Relaxed structures from a DFT study of a regular Si-O bond near the interface of SiO2 on Si(001)

They can include metastable forms and reference structures, such as a clean host or a free molecule. Learned potentials proposed many of the starting structures, and made any amorphous part.

A reaction's end (H8O87Si166), relaxed in r2SCAN:
261
Lattice="12.1738 0 0 0 12.1738 0 -0.3008 0.1299 29.8115" pbc="T T T"
O 0.978 8.353 -0.002
O 5.994 6.091 0.101
Si 9.371 11.279 0.104
O 3.824 1.416 0.21
Si 2.474 8.977 0.395
Si 2.273 0.951 0.537
O 10.431 10.119 0.47
Si 4.506 5.572 0.636
Si 11.739 7.703 0.629
Si 7.127 10.593 0.627
Si 5.302 1.947 0.7
Si 11.921 3.936 0.73
Si 7.48 6.64 0.673
Si 9.572 3.31 0.889
O 9.888 0.333 1.009
Si 2.336 11.009 1.678
Si 3.532 7.364 1.814
Si 6.127 0.106 1.926
Si 1.127 2.46 1.949
Si 7.218 8.615 1.93
Si 10.92 9.461 1.917
Si 8.428 4.989 2.038
Si 12.114 5.895 1.982
Si 4.835 3.76 2.075
Si 9.673 1.423 2.217
Si 4.185 11.588 3.149
Si 5.336 8.036 3.237
Si 0.527 10.444 3.162
Si 2.93 3.166 3.319
Si 1.779 6.667 3.256
Si 9.054 9.122 3.328
Si 7.817 0.718 3.437
Si 6.655 4.311 3.416
Si 10.261 5.581 3.389
Si 11.592 1.81 3.45
Si 1.136 8.576 4.542
Si 3.556 1.247 4.57
Si 5.999 6.208 4.644
Si 4.763 9.83 4.629
Si 10.887 3.705 4.699
Si 2.372 4.944 4.725
Si 8.456 10.99 4.67
Si -0.036 12.138 4.725
Si 7.214 2.51 4.795
Si 9.663 7.372 4.759
Si 1.789 0.636 6.027
Si 5.341 1.865 6.031
Si 4.206 5.558 6.044
Si 11.532 7.998 6.021
Si 2.94 9.184 5.974
Si 6.608 10.397 6.011
Si 9.074 3.102 6.086
Si 0.529 4.333 6.056
Si 7.809 6.767 6.058
Si 10.274 11.585 6.052
Si 6 0.048 7.383
Si 9.679 1.257 7.405
Si 1.15 2.482 7.382
Si 4.78 3.71 7.393
Si 8.433 4.937 7.416
Si -0.069 6.165 7.399
Si 3.569 7.384 7.385
Si 7.214 8.589 7.411
Si 10.891 9.782 7.423
Si 2.366 10.99 7.389
Si 7.834 0.667 8.745
Si 4.186 11.597 8.749
Si 11.499 1.882 8.758
Si 2.959 3.116 8.756
Si 6.606 4.309 8.767
Si 10.27 5.556 8.755
Si 1.752 6.764 8.76
Si 5.396 7.966 8.767
Si 9.052 9.173 8.776
Si 0.539 10.414 8.772
Si -0.075 0.07 10.131
Si 3.576 1.271 10.089
Si 7.242 2.495 10.119
Si 10.895 3.725 10.11
Si 2.373 4.945 10.13
Si 5.999 6.133 10.146
Si 9.643 7.339 10.148
Si 1.119 8.575 10.127
Si 4.79 9.785 10.12
Si 8.443 11.02 10.11
Si 5.401 1.878 11.447
Si 1.76 0.684 11.471
Si 9.068 3.135 11.481
Si 0.55 4.337 11.478
Si 4.18 5.543 11.534
Si 7.828 6.719 11.53
Si 11.464 7.959 11.501
Si 2.96 9.161 11.461
Si 6.614 10.408 11.464
Si 10.261 11.632 11.482
Si 5.994 0.063 12.811
Si 9.677 1.313 12.824
Si 1.198 2.528 12.843
Si 4.824 3.68 12.845
Si 7.2 8.584 12.825
Si 10.798 9.781 12.842
Si 2.33 10.987 12.774
Si 8.47 4.907 12.935
Si -0.053 6.14 12.866
Si 3.555 7.389 12.897
Si 0.508 10.331 14.111
Si 4.138 11.6 14.124
Si 7.824 0.716 14.152
Si 11.534 1.919 14.159
Si 3.03 3.093 14.247
Si 5.402 8.029 14.223
Si 8.948 9.223 14.238
Si 6.604 4.267 14.269
Si 10.341 5.555 14.275
Si 1.744 6.745 14.279
Si -0.09 12.189 15.388
Si 6.018 6.187 15.522
Si 3.532 1.192 15.559
Si 10.996 3.677 15.62
Si 2.526 4.947 15.621
Si 9.665 7.433 15.592
Si 1.067 8.576 15.614
Si 4.801 9.87 15.58
Si 8.324 11.112 15.568
Si 7.155 2.391 15.668
Si 10.326 11.498 16.738
Si 1.77 0.17 16.779
Si 8.986 3.341 16.83
Si 7.965 6.387 16.797
Si 2.865 9.435 16.829
Si 6.308 11.204 16.85
Si 5.44 1.26 16.913
Si 0.707 4.364 16.938
O 8.373 4.833 16.887
Si 11.26 8.512 16.945
Si 4.334 5.64 17.03
O 10.861 10.05 17.299
O 2.345 10.907 17.321
O 0.392 5.836 17.573
H 4.795 4.433 17.782
H 10.117 0.217 17.912
O 8.171 9.154 17.856
O 1.271 0.853 18.169
O 1.043 3.44 18.248
O 3.189 8.552 18.189
H 8.335 10.036 18.204
O 9.254 3.008 18.418
O 7.76 6.769 18.377
O 11.31 7.859 18.45
O 6.491 10.912 18.485
Si 4.289 7.428 18.621
Si 11.675 6.337 18.825
O 5.709 8.219 18.837
O 10.364 5.404 18.892
Si 7.34 8.23 18.917
H 5.74 11.213 19.025
Si 1.578 2.153 19.058
Si 4.61 1.471 19.177
O 3.184 2.263 19.287
Si 9.677 4.099 19.552
O 4.377 12.11 19.78
O 3.853 6.85 20.103
O 5.65 2.216 20.173
O 0.34 6.273 20.186
O 8.419 4.597 20.408
O 7.891 8.606 20.39
O 0.787 1.97 20.456
O 10.772 3.409 20.487
H 2.187 11.043 20.514
O 6.125 5.758 20.814
H 2.42 7.853 20.986
Si 3.492 11.451 21.022
O 10.585 0.855 21.111
O 7.988 1.416 21.055
O 8.758 11.082 21.069
Si 11.531 2.181 21.176
Si 4.768 6.423 21.39
Si 6.571 2.049 21.496
Si 7.321 4.931 21.518
Si 9.112 0.391 21.614
Si 0.52 6.939 21.645
Si 8.165 9.66 21.592
O 1.75 7.982 21.669
O 4.262 10.178 21.659
O 6.781 3.525 22.126
O 11.345 7.725 22.052
O 3.332 0.416 22.162
O 5.125 7.762 22.211
O 4.013 5.313 22.288
O 6.755 9.891 22.332
O 5.847 1.103 22.605
Si 5.268 9.326 22.591
O 11.778 2.618 22.713
O 0.731 5.696 22.658
O 7.844 5.857 22.743
O 9.224 9.095 22.653
O 3.904 2.745 23.126
O 9.031 0.473 23.233
Si 4.323 1.191 23.176
O 10.003 4.568 23.193
Si 10.444 8.258 23.271
Si 3.883 4.293 23.544
Si 11.01 3.485 23.843
Si 9.003 5.653 23.856
O 9.811 7.025 24.119
Si 1.057 5.315 24.184
O 4.992 9.485 24.188
O 2.467 4.557 24.261
O 11.355 9.146 24.277
O 11.287 0.221 24.467
O 4.223 0.499 24.643
Si 9.831 0.908 24.563
O 5.053 4.562 24.638
O 10.073 2.499 24.711
O -0.073 4.281 24.736
O 1.686 12.015 24.951
O 1.095 6.664 25.056
O 4.806 7.094 25.113
O 8.412 5.117 25.253
Si 5.442 8.544 25.439
O 7.07 8.522 25.587
Si 0.217 12.177 25.614
Si 3.081 0.128 25.735
Si 4.954 5.656 25.831
O 9.035 0.442 25.866
Si 11.2 9.399 25.879
O 9.599 9.448 26.099
O -0.233 10.78 26.339
Si 1.122 7.392 26.497
O 2.272 8.534 26.481
O 0.315 1.348 26.557
Si 8.079 9.282 26.614
O 2.912 1.413 26.715
Si 7.759 5.094 26.726
O 3.69 5.275 26.745
O 6.296 5.776 26.713
O 11.877 8.162 26.695
O 3.319 11.024 26.691
O 7.452 10.763 26.824
O 4.827 9.001 26.87
O 7.454 3.577 27.177
Si 3.327 9.503 27.235
Si 8.271 12.113 27.176
Si 1.564 1.952 27.447
O 1.766 3.573 27.6
O 1.411 6.232 27.609
O 7.27 1.06 27.748
O 8.74 5.893 27.746
Si 2.502 5.025 27.804
O 8.172 8.481 28.012
O 9.328 11.76 28.349
Si 7.288 2.54 28.398
Si 8.747 7.167 28.784
O 3.015 9.417 28.824
O 1.281 1.238 28.876
H -0.149 4.303 29.133
O 5.899 2.636 29.24
H 6.035 10.509 29.198
O 8.568 2.822 29.339
O 3.196 5.16 29.263
O 10.277 7.443 29.316

A reaction's end (H8O87Si166), relaxed in r2SCAN:
261
Lattice="12.1738 0 0 0 12.1738 0 -0.3008 0.1299 29.8115" pbc="T T T"
O 5.987 6.069 0.101
Si 9.363 11.256 0.107
O 3.818 1.391 0.211
Si 2.472 8.952 0.393
Si 2.266 0.93 0.537
O 10.422 10.095 0.473
Si 4.498 5.551 0.634
Si 11.735 7.68 0.628
Si 7.119 10.569 0.63
Si 5.296 1.923 0.701
Si 11.915 3.911 0.733
Si 7.473 6.618 0.673
Si 9.565 3.287 0.891
O 9.879 0.309 1.013
Si 2.329 10.984 1.676
Si 3.525 7.34 1.817
Si 6.119 0.081 1.929
Si 7.21 8.591 1.933
Si 10.913 9.436 1.918
Si 1.119 2.435 1.952
Si 8.419 4.966 2.039
Si 12.106 5.872 1.983
Si 4.826 3.737 2.073
Si 9.664 1.399 2.219
Si 5.329 8.01 3.24
Si 0.52 10.419 3.163
Si 4.176 11.562 3.15
Si 2.922 3.141 3.321
Si 1.77 6.642 3.259
Si 9.047 9.096 3.33
Si 7.809 0.692 3.44
Si 6.646 4.286 3.416
Si 10.253 5.556 3.39
Si 11.583 1.784 3.453
Si 1.127 8.55 4.545
Si 3.547 1.22 4.572
Si 5.99 6.181 4.647
Si 4.753 9.804 4.632
Si 10.877 3.68 4.701
Si 2.363 4.917 4.728
Si 8.447 10.963 4.673
Si -0.045 12.11 4.727
Si 7.204 2.484 4.797
Si 9.654 7.345 4.762
Si 1.78 0.609 6.03
Si 5.331 1.837 6.034
Si 4.197 5.53 6.047
Si 11.523 7.97 6.024
Si 2.93 9.156 5.978
Si 6.598 10.369 6.014
Si 9.064 3.074 6.089
Si 0.519 4.306 6.059
Si 7.8 6.738 6.061
Si 10.265 11.556 6.055
Si 9.668 1.228 7.408
Si 1.138 2.454 7.384
Si 4.77 3.682 7.397
Si 8.422 4.908 7.42
Si 12.095 6.136 7.403
Si 3.558 7.354 7.39
Si 7.203 8.56 7.414
Si 10.88 9.753 7.427
Si 2.355 10.961 7.393
Si 5.988 12.193 7.386
Si 7.822 0.636 8.747
Si 11.489 1.851 8.763
Si 2.948 3.087 8.758
Si 6.596 4.28 8.773
Si 10.26 5.526 8.759
Si 1.742 6.732 8.768
Si 5.385 7.935 8.771
Si 9.041 9.142 8.779
Si 0.529 10.384 8.776
Si 4.176 11.567 8.754
Si 3.563 1.243 10.091
Si 7.23 2.462 10.122
Si 10.885 3.695 10.114
Si 2.362 4.912 10.138
Si 1.108 8.544 10.133
Si 4.779 9.754 10.124
Si 8.429 10.989 10.113
Si -0.086 12.211 10.137
Si 5.985 6.103 10.153
Si 9.63 7.308 10.153
Si 5.386 1.849 11.449
Si 1.75 0.651 11.477
Si 9.058 3.1 11.482
Si 0.54 4.297 11.488
Si 4.167 5.513 11.544
Si 7.815 6.688 11.536
Si 11.451 7.926 11.505
Si 2.95 9.129 11.467
Si 6.602 10.376 11.469
Si 10.247 11.599 11.486
Si 9.665 1.28 12.828
Si 7.186 8.553 12.834
Si 10.78 9.747 12.845
Si 2.326 10.956 12.781
Si 5.975 12.207 12.81
Si 1.182 2.485 12.858
Si 4.813 3.649 12.854
Si 8.453 4.869 12.934
Si -0.065 6.105 12.867
Si 3.544 7.36 12.909
Si 7.801 0.699 14.142
Si 0.495 10.304 14.104
Si 4.132 11.564 14.14
Si 11.518 1.867 14.179
Si 5.391 8.001 14.238
Si 8.934 9.191 14.249
Si 3.019 3.053 14.255
Si 6.593 4.236 14.281
Si 10.329 5.505 14.266
Si 1.726 6.714 14.286
Si -0.098 12.134 15.415
Si 6.015 6.158 15.534
Si 3.531 1.156 15.574
Si 10.98 3.638 15.624
Si 2.511 4.911 15.619
Si 9.651 7.373 15.581
Si 1.058 8.564 15.61
Si 4.807 9.844 15.604
Si 8.295 11.103 15.555
Si 7.14 2.356 15.68
Si 10.284 11.464 16.736
Si 1.769 0.138 16.797
Si 8.974 3.303 16.842
Si 7.959 6.349 16.825
Si 2.858 9.407 16.835
Si 5.44 1.209 16.933
Si 0.691 4.333 16.934
O 8.349 4.79 16.907
Si 11.244 8.462 16.925
Si 6.329 11.15 16.905
Si 4.32 5.596 17.024
O 10.671 9.956 17.313
O 2.335 10.873 17.343
O 0.374 5.809 17.562
O 7.979 9.092 17.646
H 4.779 4.39 17.777
H 8.856 9.453 17.846
H 10.106 0.177 17.918
O 1.274 0.83 18.185
O 1.022 3.416 18.25
O 3.155 8.502 18.186
O 9.259 2.971 18.428
O 7.753 6.721 18.412
O 11.296 7.828 18.441
O 6.452 10.859 18.539
Si 4.26 7.38 18.609
Si 11.665 6.305 18.821
O 5.679 8.18 18.805
O 10.35 5.38 18.892
Si 7.304 8.215 18.854
H 5.69 11.191 19.044
Si 1.575 2.139 19.064
Si 4.598 1.455 19.183
O 3.18 2.265 19.284
Si 9.673 4.071 19.558
O 4.337 12.101 19.789
O 3.838 6.807 20.095
O 5.641 2.191 20.182
O 0.338 6.248 20.177
O 7.944 8.655 20.269
O 8.412 4.559 20.416
O 0.793 1.961 20.468
O 10.781 3.404 20.493
H 2.156 11.03 20.541
O 6.116 5.729 20.808
H 2.415 7.834 20.976
Si 3.468 11.432 21.034
O 10.591 0.856 21.122
O 7.989 1.416 21.061
O 8.772 11.09 21.07
Si 11.538 2.178 21.188
Si 4.756 6.388 21.382
Si 6.565 2.029 21.504
Si 7.311 4.905 21.518
Si 8.171 9.655 21.526
Si 9.115 0.394 21.62
Si 0.519 6.911 21.637
O 4.244 10.15 21.649
O 1.743 7.961 21.658
O 11.341 7.69 22.046
O 6.764 3.506 22.136
O 3.326 0.386 22.187
O 5.106 7.731 22.196
O 4.005 5.279 22.285
O 6.749 9.846 22.252
O 5.847 1.074 22.61
O 0.738 5.669 22.649
O 9.21 9.053 22.589
Si 5.265 9.297 22.561
O 11.782 2.617 22.724
O 7.833 5.837 22.739
O 3.909 2.717 23.137
O 9.028 0.476 23.24
Si 4.326 1.163 23.189
O 9.996 4.556 23.198
Si 10.425 8.239 23.245
Si 3.88 4.266 23.547
Si 11.008 3.481 23.853
Si 8.99 5.64 23.855
O 9.79 7.018 24.109
Si 1.061 5.299 24.179
O 5.019 9.467 24.162
O 2.463 4.527 24.262
O 11.325 9.142 24.25
O 11.292 0.217 24.459
Si 9.834 0.902 24.568
O 5.049 4.547 24.639
O 4.233 0.477 24.66
O 10.076 2.493 24.725
O -0.079 4.283 24.743
O 1.111 6.655 25.039
O 1.691 12.004 24.951
O 4.805 7.081 25.104
O 8.4 5.105 25.253
Si 5.446 8.531 25.424
O 7.072 8.502 25.585
Si 0.218 12.163 25.607
Si 3.082 0.114 25.744
Si 4.948 5.646 25.828
O 9.045 0.424 25.872
Si 11.192 9.384 25.857
O 9.595 9.433 26.098
O -0.235 10.761 26.319
Si 1.121 7.378 26.482
O 2.269 8.522 26.478
O 0.314 1.33 26.556
Si 8.076 9.266 26.614
O 2.91 1.402 26.72
Si 7.749 5.08 26.727
O 3.681 5.268 26.74
O 6.286 5.764 26.714
O 11.873 8.145 26.666
O 3.308 11.013 26.707
O 7.449 10.747 26.82
O 4.825 8.995 26.851
O 7.443 3.565 27.18
Si 3.326 9.486 27.234
Si 8.271 12.095 27.176
Si 1.559 1.939 27.448
O 1.759 3.56 27.598
O 1.401 6.218 27.597
O 7.268 1.044 27.742
O 8.732 5.878 27.745
Si 2.493 5.013 27.799
O 8.168 8.467 28.014
Si 7.283 2.522 28.397
O 9.321 11.739 28.354
Si 8.742 7.15 28.784
O 3.02 9.384 28.824
O 1.274 1.225 28.877
H -0.154 4.277 29.136
O 5.894 2.611 29.242
H 6.027 10.484 29.2
O 8.562 2.801 29.339
O 3.186 5.149 29.258
O 10.272 7.423 29.315
O 0.674 8.459 29.808

A reaction's end (H8O87Si166), relaxed in r2SCAN:
261
Lattice="12.1738 0 0 0 12.1738 0 -0.3008 0.1299 29.8115" pbc="T T T"
O 0.977 8.329 0.002
O 5.984 6.074 0.101
Si 9.368 11.247 0.122
O 3.823 1.392 0.209
Si 2.472 8.951 0.409
Si 2.273 0.927 0.544
O 10.428 10.087 0.484
Si 4.496 5.558 0.64
Si 11.739 7.678 0.633
Si 7.124 10.566 0.633
Si 5.302 1.928 0.694
Si 11.92 3.909 0.731
Si 7.472 6.621 0.671
Si 9.572 3.286 0.893
O 9.89 0.305 1.017
Si 2.334 10.984 1.682
Si 3.529 7.342 1.827
Si 6.124 0.084 1.922
Si 7.213 8.589 1.935
Si 10.919 9.43 1.928
Si 1.127 2.436 1.952
Si 8.425 4.968 2.033
Si 12.114 5.868 1.982
Si 4.832 3.739 2.069
Si 9.672 1.398 2.221
Si 4.185 11.563 3.147
Si 5.336 8.01 3.243
Si 0.526 10.418 3.165
Si 2.93 3.142 3.316
Si 1.775 6.641 3.26
Si 9.05 9.093 3.333
Si 7.814 0.691 3.434
Si 6.654 4.286 3.409
Si 10.259 5.555 3.385
Si 11.592 1.784 3.45
Si 1.134 8.55 4.543
Si 3.554 1.221 4.563
Si 6.001 6.179 4.642
Si 4.761 9.806 4.629
Si 10.885 3.679 4.694
Si 2.373 4.918 4.724
Si 8.45 10.963 4.669
Si -0.04 12.11 4.723
Si 7.213 2.483 4.788
Si 9.661 7.342 4.76
Si 1.788 0.608 6.018
Si 5.34 1.835 6.021
Si 0.529 4.305 6.047
Si 4.21 5.529 6.04
Si 11.53 7.971 6.019
Si 2.939 9.156 5.973
Si 6.604 10.369 6.012
Si 10.269 11.556 6.047
Si 9.072 3.072 6.078
Si 7.809 6.735 6.058
Si 9.675 1.228 7.398
Si 1.149 2.453 7.368
Si 4.783 3.676 7.383
Si 8.434 4.901 7.412
Si -0.067 6.134 7.39
Si 3.575 7.354 7.378
Si 7.213 8.558 7.407
Si 10.885 9.755 7.418
Si 2.364 10.964 7.382
Si 5.992 12.195 7.379
Si 7.829 0.636 8.735
Si 11.5 1.855 8.743
Si 2.963 3.075 8.74
Si 10.275 5.52 8.746
Si 1.759 6.725 8.745
Si 4.179 11.571 8.748
Si 6.607 4.271 8.759
Si 5.398 7.937 8.765
Si 9.049 9.143 8.773
Si 0.536 10.391 8.758
Si -0.07 0.05 10.116
Si 3.567 1.243 10.093
Si 7.237 2.456 10.114
Si 10.899 3.691 10.103
Si 2.375 4.897 10.108
Si 5.994 6.092 10.133
Si 9.641 7.301 10.134
Si 1.127 8.544 10.093
Si 4.795 9.762 10.114
Si 8.439 10.995 10.102
Si 5.398 1.84 11.45
Si 2.957 9.13 11.436
Si 1.75 0.657 11.481
Si 9.066 3.1 11.466
Si 0.568 4.277 11.467
Si 4.173 5.49 11.514
Si 7.821 6.677 11.512
Si 11.481 7.92 11.459
Si 6.615 10.393 11.465
Si 10.264 11.623 11.456
Si 9.683 1.294 12.821
Si 4.806 3.635 12.846
Si -0.034 6.095 12.814
Si 3.536 7.34 12.85
Si 7.196 8.548 12.795
Si 10.834 9.761 12.767
Si 2.347 10.953 12.76
Si 6.002 12.218 12.836
Si 1.184 2.485 12.885
Si 8.447 4.859 12.921
Si 8.995 9.206 14.131
Si 0.516 10.307 14.073
Si 4.141 11.552 14.136
Si 7.839 0.742 14.167
Si 11.5 1.896 14.209
Si 10.356 5.501 14.195
Si 1.741 6.689 14.25
Si 5.374 7.972 14.163
Si 3.046 3.008 14.279
Si 6.576 4.218 14.279
Si 9.72 7.398 15.437
Si -0.075 12.137 15.389
Si 5.975 6.159 15.492
Si 4.779 9.773 15.548
Si 8.383 11.074 15.465
Si 3.588 1.111 15.625
Si 2.505 4.883 15.602
Si 1.058 8.536 15.558
Si 7.136 2.384 15.747
Si 10.925 3.698 15.651
Si 7.941 6.591 16.654
Si 10.329 11.431 16.711
Si 1.781 0.103 16.795
Si 2.835 9.353 16.817
Si 6.43 10.935 16.773
Si 8.873 3.551 16.88
Si 0.691 4.309 16.938
Si 11.26 8.445 16.886
Si 5.525 1.042 16.999
Si 4.304 5.567 17.021
O 8.294 5.066 17.141
O 10.758 9.945 17.254
O 2.333 10.824 17.321
O 0.401 5.767 17.607
H 4.796 4.346 17.73
H 10.209 0.155 17.882
O 7.839 7.619 17.92
O 1.264 0.765 18.194
O 1.061 3.351 18.211
O 3.065 8.425 18.166
O 6.864 10.155 18.176
O 9.18 3.094 18.443
O 11.342 7.829 18.401
O 7.78 0.589 18.51
Si 4.133 7.297 18.658
H 8.283 1.359 18.811
Si 11.704 6.329 18.843
Si 7.015 8.673 18.815
O 10.362 5.45 18.983
O 5.529 8.066 18.984
Si 1.593 2.08 19.055
Si 4.633 1.347 19.209
H 7.934 12.06 19.152
O 3.201 2.166 19.271
Si 9.649 4.148 19.605
O 4.377 12.022 19.828
O 3.694 6.718 20.138
O 5.639 2.15 20.209
O 0.4 6.304 20.186
O 7.83 8.834 20.203
O 0.776 1.96 20.453
O 10.739 3.388 20.484
O 8.386 4.641 20.455
H 2.158 11.024 20.57
O 6.054 5.742 20.794
H 2.401 7.942 21.078
O 8.624 11.207 21.084
Si 3.483 11.398 21.054
O 10.582 0.862 21.178
O 8.034 1.559 21.175
Si 11.532 2.191 21.191
Si 4.683 6.361 21.395
Si 6.542 2.069 21.546
Si 7.249 4.952 21.537
Si 8.111 9.722 21.525
Si 9.098 0.455 21.698
Si 0.532 6.932 21.665
O 4.217 10.103 21.688
O 1.717 8.024 21.752
O 11.319 7.653 22.055
O 3.354 0.351 22.214
O 6.687 3.561 22.152
O 5.041 7.699 22.214
O 3.987 5.241 22.326
O 6.729 9.799 22.343
O 9.247 9.122 22.483
Si 5.23 9.256 22.603
O 5.866 1.091 22.656
O 11.773 2.678 22.714
O 0.769 5.671 22.651
O 7.765 5.876 22.763
Si 4.335 1.14 23.221
O 3.888 2.686 23.179
O 9.97 4.618 23.194
Si 10.399 8.274 23.212
O 9.019 0.452 23.31
Si 3.865 4.234 23.588
Si 10.982 3.533 23.84
Si 8.947 5.689 23.854
O 9.707 7.092 24.088
Si 1.065 5.304 24.188
O 11.303 9.168 24.222
O 4.978 9.436 24.201
O 2.445 4.498 24.3
O 11.313 0.269 24.463
Si 9.85 0.933 24.604
O 4.254 0.456 24.693
O 10.052 2.533 24.702
O -0.11 4.325 24.744
O 5.035 4.515 24.68
O 1.133 6.668 25.036
O 1.706 12.004 24.971
O 4.809 7.056 25.131
O 8.389 5.137 25.258
Si 5.437 8.509 25.455
O 7.064 8.498 25.601
Si 0.23 12.175 25.611
Si 11.185 9.393 25.833
Si 3.095 12.282 25.771
O 9.094 0.464 25.926
Si 4.943 5.623 25.859
O 9.591 9.438 26.084
O -0.245 10.769 26.3
Si 1.119 7.384 26.482
O 2.266 8.528 26.499
O 0.321 1.335 26.568
O 11.867 8.15 26.637
Si 8.077 9.272 26.613
O 2.918 1.402 26.74
Si 7.752 5.082 26.737
O 6.279 5.742 26.75
O 3.317 11.009 26.737
O 3.671 5.266 26.767
O 7.46 10.761 26.803
O 4.824 8.975 26.884
O 7.472 3.556 27.175
Si 8.282 12.099 27.193
Si 3.329 9.481 27.258
Si 1.565 1.938 27.463
O 1.754 3.559 27.617
O 1.382 6.218 27.597
O 7.27 1.039 27.758
Si 2.476 5.018 27.816
O 8.735 5.884 27.752
O 8.18 8.481 28.017
Si 7.291 2.523 28.398
O 9.323 11.722 28.369
Si 8.744 7.159 28.787
O 3.025 9.381 28.846
O 1.276 1.217 28.887
H -0.154 4.277 29.134
O 5.897 2.623 29.236
H 6.044 10.48 29.196
O 8.568 2.798 29.344
O 3.164 5.163 29.277
O 10.275 7.426 29.319
